Calculated properties

1. sodium nickel oxide (010) surface in P2<sub>1</sub>/c, 4.5 Å film: r2SCAN electron affinity 4.02 eV